DFT results

Task: estimate the MACE-MPA-0 (machine-learned potential) result for InAlPSb (space group P3m1).
Answer: Hill-averaged shear modulus G<sub>H</sub> 25.38 GPa, Young's modulus (Voigt–Reuss–Hill average) 66.53 GPa, elastic tensor component C<sub>11</sub> 91.31 GPa, elastic tensor component C<sub>12</sub> 45.23 GPa, elastic tensor component C<sub>13</sub> 34.02 GPa and elastic tensor component C<sub>33</sub> 118.3 GPa

Q: What does r²SCAN give for PdPtGeSi (space group Pc) (2 + 2 superlattice)?
A: The volume per atom is 16 Å3/atom.

Q: What does MACE-MPA-0 (machine-learned potential) give for Ga<sub>3</sub>AlN<sub>2</sub>Sb<sub>2</sub> (space group Cm)?
A: The ΔE<sub>f</sub> is -0.2 eV per atom.

Q: What does PET-OMat-S (machine-learned potential) give for SnGe3Te2Se2 (space group R3m) (2 + 2 superlattice)?
A: The Θ<sub>D</sub> (elastic) is 193.3 K.

Q: What does LDA give for an ultrathin sheet of gallium(II) selenide (GaSe)?
A: The CBM depth below vacuum is 3.9 eV.

Task: estimate the PBE result for Co2NiPdSi3Ge (space group Pm) (1 + 1 superlattice).
Answer: volume per atom 13 Å3/atom

Task: estimate the PBE result for LaNi<sub>2</sub>Ge<sub>2</sub> (space group I4/mmm).
Answer: ΔE<sub>f</sub> -0.7 eV per atom

Task: estimate the MS2 result for an ultrathin sheet of BiSbSe<sub>3</sub>.
Answer: calculated bandgap 0.8 eV